Computed values

DFT-r2SCAN gives CaTi2SnO6 in Amm2 a calculated E$_g$^dir of 1.95 eV. DFT-HSE06 gives Bi$_2$GeS$_4$ in R$\bar{3}$m a calculated E$_g$^dir of 1.10 eV. DFT-HSE06 predicts that GaLi$_3$Cs$_2$O$_4$ in Ibam has a calculated E$_g$^dir of 5.51 eV. DFT-HSE06 gives spinel zinc indate in Fd$\bar{3}$m a calculated E$_g$^dir of 2.97 eV.